Calculated properties

rock-salt CaO (space group Fm-3m), -1.5% uniaxial strain along [001] by PBEsol => energy relative to the unstrained cell 2.107 meV/atom, uniaxial stress, positive in tension -3.359 GPa
3C-CSi, -3.6% biaxial strain in the (001) plane, other dimensions held by MEAM (force field) => energy relative to the unstrained cell 49.03 meV/atom, mean in-plane stress, positive in tension -22.66 GPa
rhombohedral AlF3, +3% biaxial strain in the (0001) plane by PBEsol => energy relative to the unstrained cell 1.783 meV/atom, mean in-plane stress, positive in tension 1.645 GPa
NiSi2 (space group Fm-3m, No. 225), -2.25% uniaxial strain along [001] by GFN1-xTB (tight binding) => energy relative to the unstrained cell 0.568 meV/atom, uniaxial stress, positive in tension -0.321 GPa
B2NP (space group P3m1), +2.4% uniaxial strain along [1-100] by PET-OMAD-S (machine-learned potential) => energy relative to the unstrained cell 5.050 meV/atom, uniaxial stress, positive in tension 7.134 GPa
zinc-blende InP (space group F-43m, No. 216), +2% uniaxial strain along [111], other dimensions held by Vashishta (force field) => energy relative to the unstrained cell 3.759 meV/atom, uniaxial stress, positive in tension 2.357 GPa
TeZn (space group F-43m, No. 216), +1.6% biaxial strain in the (001) plane by r2SCAN => energy relative to the unstrained cell 3.005 meV/atom, mean in-plane stress, positive in tension 1.006 GPa
L12 Ir3Zr (space group Pm-3m, No. 221), -1.5% biaxial strain in the (001) plane by PET-OMAD-S (machine-learned potential) => energy relative to the unstrained cell 9.194 meV/atom, mean in-plane stress, positive in tension -6.599 GPa
zinc-blende AlP (space group F-43m, No. 216), +0.8% biaxial strain in the (110) plane by GFN1-xTB (tight binding) => energy relative to the unstrained cell 1.174 meV/atom, mean in-plane stress, positive in tension 1.065 GPa
wurtzite SZn, +1.6% biaxial strain in the (0001) plane, other dimensions held by PET-OMat-S (machine-learned potential) => energy relative to the unstrained cell 5.424 meV/atom, mean in-plane stress, positive in tension 2.512 GPa
D022 Al3V, -2.4% uniaxial strain along [110] by MACE-MPA-0 (machine-learned potential) => energy relative to the unstrained cell 7.704 meV/atom, uniaxial stress, positive in tension -7.511 GPa
sphalerite-type CdTe, -2% biaxial strain in the (001) plane by LAK => energy relative to the unstrained cell 4.124 meV/atom, mean in-plane stress, positive in tension -0.856 GPa
face-centered cubic Pt, +1.2% biaxial strain in the (001) plane by MACE-MPA-0 (machine-learned potential) => energy relative to the unstrained cell 2.044 meV/atom, mean in-plane stress, positive in tension 1.659 GPa
cubic CZr, +0.75% biaxial strain in the (001) plane by r2SCAN => energy relative to the unstrained cell 2.379 meV/atom, mean in-plane stress, positive in tension 3.812 GPa
Ge2Si (space group I4_1/amd, No. 141), +3% biaxial strain in the (001) plane by optB86b-vdW => energy relative to the unstrained cell 15.53 meV/atom, mean in-plane stress, positive in tension 3.517 GPa
rock-salt BaSe (space group Fm-3m, No. 225), +2% biaxial strain in the (001) plane by SevenNet-0+D3(BJ) (machine-learned potential) => energy relative to the unstrained cell 8.156 meV/atom, mean in-plane stress, positive in tension 1.730 GPa
zinc-blende BP (space group F-43m), -1% uniaxial strain along [111] by PBEsol => energy relative to the unstrained cell 1.677 meV/atom, uniaxial stress, positive in tension -4.199 GPa
cubic BaF2 (space group Fm-3m), -1% biaxial strain in the (111) plane by PET-OMat-S (machine-learned potential) => energy relative to the unstrained cell 1.183 meV/atom, mean in-plane stress, positive in tension -0.948 GPa
GaSb-I, +2% biaxial strain in the (110) plane, other dimensions held by PET-MAD-S 1.6 (machine-learned potential) => energy relative to the unstrained cell 8.279 meV/atom, mean in-plane stress, positive in tension 2.175 GPa
wurtzite BN, +2% biaxial strain in the (10-10) plane by non-SCC DFTB (tight binding) => energy relative to the unstrained cell 10.68 meV/atom, mean in-plane stress, positive in tension 12.75 GPa
FK (space group Fm-3m, No. 225), +1.5% biaxial strain in the (001) plane by PET-OMat-S (machine-learned potential) => energy relative to the unstrained cell 1.781 meV/atom, mean in-plane stress, positive in tension 0.913 GPa
body-centered tetragonal In, +1.5% biaxial strain in the (110) plane by PBE (remark: doubtful) => energy relative to the unstrained cell 2.200 meV/atom
Nb (space group Im-3m, No. 229), +1.5% biaxial strain in the (001) plane, other dimensions held by EAM (force field) => energy relative to the unstrained cell 8.504 meV/atom, mean in-plane stress, positive in tension 4.783 GPa
rock-salt BaS, +1.6% biaxial strain in the (001) plane by PBE+D3(BJ) => energy relative to the unstrained cell 5.679 meV/atom, mean in-plane stress, positive in tension 1.670 GPa
C2GeSi (space group R3m, No. 160), +2% biaxial strain in the (0001) plane by GFN1-xTB (tight binding) => energy relative to the unstrained cell 11.89 meV/atom, mean in-plane stress, positive in tension 7.539 GPa
GaBNAs (space group P-6m2), +1% biaxial strain in the (0001) plane by PET-OMAD-S+D3(BJ) (machine-learned potential) => energy relative to the unstrained cell 4.790 meV/atom, mean in-plane stress, positive in tension 4.963 GPa
Al2AsInP2 (space group I-4m2, No. 119), -1.5% biaxial strain in the (001) plane by PBEsol => energy relative to the unstrained cell 3.551 meV/atom, mean in-plane stress, positive in tension -1.679 GPa
Na3As-type Na3Sb, +1% biaxial strain in the (0001) plane by PET-OMat-S (machine-learned potential) => energy relative to the unstrained cell 0.936 meV/atom, mean in-plane stress, positive in tension 0.492 GPa
alpha-B6O, -3% biaxial strain in the (0001) plane by PET-OMAD-S (machine-learned potential) => energy relative to the unstrained cell 28.60 meV/atom, mean in-plane stress, positive in tension -22.24 GPa
rock-salt PbTe (space group Fm-3m), +2.25% biaxial strain in the (001) plane by PET-OMat-S (machine-learned potential) => energy relative to the unstrained cell 10.41 meV/atom, mean in-plane stress, positive in tension 1.969 GPa
rock-salt PbSe, -3% uniaxial strain along [001], other dimensions held by GFN1-xTB (tight binding) => energy relative to the unstrained cell 23.13 meV/atom, uniaxial stress, positive in tension -10.01 GPa
rock-salt CdO, -1.5% biaxial strain in the (111) plane by PBE+D3(BJ) => energy relative to the unstrained cell 3.605 meV/atom, mean in-plane stress, positive in tension -2.944 GPa